Simulation summary

Crystal	Case	Method	Remark	Result
amorphous InGaZnO4 with 6.9 OH per nm²	surface O atom (bonded to H and 2 Zn, and to Al of the adsorbate; donating an H bond to O; 1.3 Å below the adsorbate-free surface's top heavy atom) beside reacted AlEt3 (split into C4H10Al (on O) and C2H5 (on Ga)), coverage 0.86 per nm²	HSE06 ΔSCF on r2SCAN+rVV10 geometries	its lab check passed, but had no case like this; one small patch, and a learned potential made the glass; the surface is metastable, as it has a lower form; other products may be lower	oxygen 1s ionisation energy referred to the adsorbate-free surface's vacuum level after calibration against a single measured line 536.74 eV; O 1s relative binding energy (substrate line set to zero) 2.21 eV
the transition state of the gas-phase reaction WCl5 + C6H5OH → W(OC6H5)Cl4 + HCl	doublet path; second reactant: a molecular model of a phenolic hydroxyl; surface modeled: an oxidised carbon mask, or a resist	ωB97X-D3(BJ)	-	interatomic distance R(H-Cl) of the incipient bond 1.45 angstrom; Mayer bond order of the developing hydrogen–chlorine bond 0.66
gas-phase dissociative electron attachment e⁻ + BMe2(iPr) → BMe(iPr)⁻ + CH3	-	PBE0-D3(BJ)//ωB97X-D3(BJ)	not checked against measurements	0 K thermochemical threshold energy 4.31 eV
a free-standing (001) film of 6 cation layers cut from polar orthorhombic (Pca21) HfO2	polar axis c, 1×2 cell, with 1 × (F⁻ added on the positive face and O replaced by F on the negative face) per 52 Å² cell	r2SCAN+rVV10	not checked against measurements	mid-film polar off-centering as a proportion of bulk, measured along the bulk off-centering direction 65 %; in-plane cation–anion polar displacement magnitude δ$_∥$ at the film center 0.021 angstrom; cation off-centering with respect to the anion sublattice in the middle of the film, toward the positive face 0.187 angstrom